DFT results

tetragonal MoO2 by PBEsol+SOC (remark: doubtful: the cells may differ in a second way, such as a distortion that only some of them made, so their differences needn't come from the stated change) => N(E) within ~0.2 eV of EF 0.427 states/eV per atom, largest single-site spin moment (m_max) 1.733 μ_B